First-principles data

V2Rh2Pd (space group P4/mbm) / DFT-r2SCAN / states at the Fermi level per eV per atom of its element (V 3d): 1.10 / states at the Fermi level per eV per atom of its element (Rh 4d): 0.32 / states at the Fermi level per eV per atom of its element (Pd 4d): 0.33
Ti2As (space group Pnma) / DFT-r2SCAN / states at the Fermi level per eV per atom of its element (Ti 3d): 1.07 / states at the Fermi level per eV per atom of its element (As 4s): 0.008 / states at the Fermi level per eV per atom of its element (As 4p): 0.065
hexagonal Laves phase WBe2 / DFT-r2SCAN / states at the Fermi level per eV per atom of its element (W 5d): 0.51
ScNb2Al (space group P4/mmm) / DFT-r2SCAN / states at the Fermi level per eV per atom of its element (Sc 3d): 0.60 / states at the Fermi level per eV per atom of its element (Nb 4d): 0.75 / states at the Fermi level per eV per atom of its element (Al 3p): 0.11